Compound, Symmetry, Case, Functional, Vacancy-induced change in total magnetic moment [μ_B]
tetragonal ZrOTe, P4/nmm, Va_O^{0}, DFT-r2SCAN, 0.00
tetragonal Ga2Mg4N, I41/amd, Va_N^{0}, DFT-r2SCAN, 0.00